Formula, System, Theory, Interatomic distance d(Zn-Si) [Å]
gaseous Zn(SiMe3), name: (trimethylsilyl)zinc, ωB97X-D3(BJ), 2.522